Calculated properties

(3 NH2 + 1 NH3) per 4 top Al atoms on AlN(0001), bis(2,4-dimethylpentadienyl)ruthenium adsorbed, 10 Pa gas pressure, 1.00 nm² cell by transition-state theory on rev-vdW-DF2//r²SCAN+rVV10 (remark: not checked against measurements; the polar slab has an unscreened field) => common logarithm of the fraction of sites occupied by the intact molecule at equilibrium at 250 °C, disregarding reactions -8.4
amorphous SiO2 with 4.1 OH/nm², tricarbonyl(trimethylenemethane)ruthenium adsorbed on a full inhibitor layer of pivalic acid (bound by tBuCOOH + OH* → C5H9O2* + H2O; 2.8 per nm²), 10 Pa gas pressure, 1.45 nm² cell by transition-state theory on rev-vdW-DF2//r²SCAN+rVV10 (remark: not checked against measurements; one patch of a glass that a learned potential made; the slab has a lower form; with estimated vibrations) => common logarithm of the fraction of sites occupied by the intact molecule at equilibrium at 250 °C, disregarding reactions -9.1
amorphous Al2O3 with 7.2 OH/nm², tetrakis(dimethylamido)molybdenum adsorbed on a full inhibitor layer of aniline (bound by aniline + OH* → C6H6N* + H2O; 4.5 per nm²), less one molecule per cell,, 10 Pa gas pressure, 1.11 nm² cell by transition-state theory on HSE06-D3(BJ)//r²SCAN+rVV10 (remark: not checked against measurements; one patch of a glass that a learned potential made; the slab has a lower form; with estimated vibrations) => common logarithm of the fraction of sites occupied by the intact molecule at equilibrium at 250 °C, disregarding reactions -8.0
amorphous Ta2O5 with 4.7 OH per nm², tetrakis(dimethylamido)hafnium adsorbed on a full inhibitor layer of bis(dimethylamino)dimethylsilane (bound by SiMe2(NMe2)2 + H* → SiC4H12N* + C2H7N; 3.1 per nm²), less one molecule per cell,, 1.27 nm² cell, gas at 10 Pa by transition-state theory on r²SCAN+rVV10 (remark: not checked against measurements; one patch of a glass that a learned potential made; the slab has a lower form; with estimated vibrations) => common logarithm of the fraction of sites occupied by the intact molecule at equilibrium at 250 °C, disregarding reactions -6.9
surface-chlorinated (-111)-oriented monoclinic HfO2 carrying 2.3 terminally bound and 6.9 bridge-bonded Cl per nm², MoOCl4 adsorbed, 10 Pa gas pressure, 1.31 nm² cell by transition-state theory on rev-vdW-DF2//r²SCAN+rVV10 (remark: not checked against measurements; includes the strain of a crowded layer) => common logarithm of the fraction of sites occupied by the intact molecule at equilibrium at 250 °C, disregarding reactions -8.8
bare Cu(111), trichloro(cyclopentadienyl)hafnium adsorbed on a full inhibitor layer of butanethiol (bound by BuSH → C4H9S* + ½ H2; 6.1 per nm²), 1.48 nm² cell, gas at 10 Pa by transition-state theory on rev-vdW-DF2//r²SCAN+rVV10 (remark: not checked against measurements; with estimated vibrations) => common logarithm of the fraction of sites occupied by the intact molecule at equilibrium at 250 °C, disregarding reactions -11.4
NH2/NH-terminated amorphous Si3N4 (4.3 NH2/nm², 4.3 NH/nm²), diethyl sulfide adsorbed, 10 Pa gas pressure, 1.16 nm² cell by transition-state theory on rev-vdW-DF2//r²SCAN+rVV10 (remark: not checked against measurements; one patch of a glass that a learned potential made; the slab has a lower form) => common logarithm of the fraction of sites occupied by the intact molecule at equilibrium at 250 °C, disregarding reactions -7.2
W(110) (clean surface), trimethylaluminium adsorbed, 10 Pa gas pressure, 1.13 nm² cell by transition-state theory on r²SCAN+rVV10 => common logarithm of the fraction of sites occupied by the intact molecule at equilibrium at 250 °C, disregarding reactions 0.0